SrAu2 in Fd-3m / r2SCAN / formation enthalpy: -0.62 eV per atom
ZnMg2C3N6 in C2/m, No. 12, at 4 GPa / BEEF-vdW / average volume per atom: 10.8 Å³ per atom
ZrRu4Ga3 in P4/mmm / r2SCAN+rVV10 / mean density of states in a window of roughly ±0.2 eV centred on E_F: 0.728 states/eV per atom
K2InBiCl6 in R3, +2.25% shear strain between [11-20] and [0001] / DD-r2SCANH / calculated bandgap energy: 4.15 eV
Ti2GaGe3 in Amm2, +1.6% biaxial strain in the (001) plane / HSEsol / calculated bandgap energy: 0.00 eV
EuCa3Zn2 in P4mm / r2SCAN / lowest optical phonon frequency at Γ (imaginary shown as negative): 44.53 cm-1
Ge2SiC in Pmm2, No. 25, biaxially strained by +1.5% in the (001) plane / optPBE-vdW / mean density of states in a window of roughly ±0.2 eV centred on E_F: 0.230 states/eV per atom / average electron speed at the Fermi level: 8.556 10⁵ m/s
Al4Rh in R-3m, No. 166 / r2SCAN / lowest optical phonon frequency at Γ (imaginary shown as negative): 99.54 cm-1
BaGeF6 in R-3, No. 148 / HSEsol+SOC / calculated bandgap energy: 8.89 eV
Cd3Mg2Se2S3 in Cm, No. 8 / PET-OMat-S (machine-learned potential) / bulk elastic modulus: 50 GPa
B2 GaCo in Pm-3m, No. 221, sheared by +4.5% between the [001] and [110] axes / optB88-vdW (remark: without LO-TO splitting) / highest optical phonon frequency at Γ: 254 cm-1
Si3CN4 in Pm / r2SCAN / static dielectric constant: 8.5